Simulation summary

diamond-cubic Ge, Si–vacancy pair (SiGe–VGe) by HSE (remark: Si_Ge–v_Ge(-4) is lower with its parts further apart; at or just beyond a band edge in HSE06) → (3-/4-) level relative to the valence band maximum 0.76 eV, (3-/4-) level's depth below the conduction band minimum -0.01 eV
Be₂CdSe₃ [Fdd2], F-for-Se substitution (FSe), site multiplicity 16, Wyckoff letter b, coordinates 0.03, 0.42, 0.62 by r²SCAN with HSE06 band edges (remark: further charges may be stable) → photoluminescence linewidth at 300 K for recombination of a valence-band hole with the defect in charge state -1 0.40 eV
(100) normal spinel Mg₂O₄Ti surface, terminated by a half-occupied layer of Mg₂O₄, with Ti beneath, from the bulk band edges by HSE → EA 3.78 eV
(103) Ba₃O₇Ru₂ surface [I4/mmm], terminated by a half-occupied layer of O, with Ba beneath by r²SCAN → scalar surface stress ½ Tr f (positive if tensile) 0.9 N/m